hexagonal GaN, substitutional Mg impurity at the Ga site adjacent to a missing Ga atom, N↑ − N↓ equivalent to 1 μB at q = +1 and 0 μB at q = 0 | DD-r²SCAN | ΔQ (+1/0): 1.87 amu^½ Å | max. atomic displacement, +1/0: 0.13 angstrom